Calculations on MnTiNbSe4 [P1] with r²SCAN yield a largest spin moment within a sphere of 4.27 μB.
With r2SCAN+U, we obtain for monoclinic VSrSi2O6 [C2/c] a largest spin moment within a sphere of 2.26 μB.
Calculations on orthorhombic ordered BaFe2As0.5P1.5 [Amm2] with r²SCAN yield a largest spin moment within a sphere of 2.66 μB, a mean spin splitting in the top 1 eV of filled states of 0.028 eV and a mean spin splitting in the bottom 1 eV of empty states of 0.011 eV.
Calculations on monoclinic Sn3NiF9 [Cc] with r2SCAN+U yield a largest spin moment within a sphere of 1.74 μB, a mean spin splitting in the top 1 eV of filled states of 0.019 eV, a mean spin splitting in the bottom 1 eV of empty states of 0.018 eV and a best other order less best altermagnet of -0.4 meV per magnetic atom.
With r²SCAN, we obtain for trigonal Cu2Rh [P-3m1] a largest spin moment within a sphere of 0.29 μB.
With r²SCAN, we obtain for cubic RhFeTiSi [F-43m] a largest spin moment within a sphere of 1.73 μB.
Calculations on orthorhombic CoBaGe [Cmme] with r2SCAN+rVV10 yield a largest spin moment within a sphere of 1.44 μB.
Calculations on orthorhombic RuRb3O3 [Cmcm] with r²SCAN yield a largest spin moment within a sphere of 0.49 μB.